Simulation summary

formula & symmetry & system & theory & remark & E_surf [J/m²] \\
\hline
Ge3C(11-20) & R-3m, rhombohedral & 7.3 Å thick film & hybrid DFT (HSE06) & doubtful: it includes the strain energy of another functional's geometry & 0.82 \\